Simulation summary

fluorinated α-Al2O3(1-102), with 8.2 terminal F and 8.2 bridging F per nm² was studied in HSE06//r2SCAN+rVV10 (remark: the surface is metastable, as it has a lower form; a thin slab's edges, which may be those of its other face), where its energy of the top of the valence band relative to the vacuum level equals -12.44 eV and its vacuum-aligned conduction band minimum equals -4.86 eV.